Relaxed structures from a DFT study of the aqueous oxidation of the Si-Si bond of SiH3-SiH3 (a cluster model of silicon) by H2O2; 2 further explicit waters, multistep oxidation

They can include metastable forms and fragments. Learned potentials proposed many of the starting structures.

The reactants' complex (12 H, 4 O and 2 Si atoms, singlet), relaxed in B3LYP-D4 in a continuum of water:
18
pbc="F F F"
Si -0.369 1.03 2.562
Si -1.077 -1.014 1.649
O -0.918 0.849 -1.992
O -0.186 1.588 -0.997
O 0.833 -1.182 -2.932
O 1.959 -0.023 -0.702
H -0.088 0.86 4.013
H 0.87 1.513 1.902
H -1.428 2.062 2.409
H -2.077 -1.657 2.542
H 0.077 -1.939 1.491
H -1.706 -0.818 0.316
H -1.587 0.374 -1.465
H 0.604 1.001 -0.823
H 1.246 -0.948 -3.777
H 0.158 -0.487 -2.777
H 1.956 -0.623 0.06
H 1.731 -0.586 -1.479

The products' complex (12 H, 4 O and 2 Si atoms, singlet), relaxed in B3LYP-D4 in a continuum of water:
18
pbc="F F F"
Si 2.271 0.436 0.135
Si 0.068 -0.431 -1.887
O -0.823 2.391 0.827
O 0.998 -0.413 -0.512
O -2.349 0.106 1.189
O -0.412 -1.831 1.534
H 3.538 -0.239 -0.234
H 2.107 0.439 1.604
H 2.269 1.818 -0.398
H 0.887 -0.888 -3.036
H -1.048 -1.37 -1.649
H -0.446 0.933 -2.151
H -0.639 2.475 -0.12
H -1.363 1.569 0.905
H -2.854 -0.122 0.393
H -1.721 -0.645 1.315
H -0.653 -2.729 1.262
H 0.171 -1.5 0.822

An intermediate (12 H, 4 O and 2 Si atoms, singlet), relaxed in B3LYP-D4 in a continuum of water:
18
pbc="F F F"
Si -1.757 1.76 0.633
Si 0.147 1.929 -0.736
O 0.296 -0.061 -0.964
O 0.592 -0.73 0.304
O 2.809 -1.898 -0.046
O -1.26 -2.417 0.632
H -2.182 0.391 1.048
H -2.929 2.371 -0.062
H -1.57 2.549 1.887
H 0.051 3.478 -0.766
H 0.016 1.752 -2.22
H 1.478 1.882 -0.059
H 2.919 -2.182 -0.969
H 1.501 -1.213 0.157
H -0.158 -1.442 0.427
H 3.552 -1.294 0.121
H -1.421 -2.953 -0.163
H -2.085 -1.922 0.775

An intermediate (12 H, 4 O and 2 Si atoms, singlet), relaxed in B3LYP-D4 in a continuum of water:
18
pbc="F F F"
Si 0.561 1.854 0.271
Si -0.713 2.378 -1.658
O -0.099 0.055 -0.105
O 0.397 -0.934 0.88
O 1.564 -2.708 -0.499
O -1.73 -1.835 1.914
H 0.968 3.354 0.385
H 1.963 1.342 0.179
H -0.054 1.779 1.632
H -1.46 1.318 -2.395
H -1.716 3.419 -1.281
H 0.196 3.025 -2.651
H -0.462 -1.342 1.3
H 0.871 -1.662 0.31
H 2.474 -2.44 -0.715
H 1.129 -2.833 -1.359
H -2.324 -2.217 1.246
H -1.566 -2.553 2.547
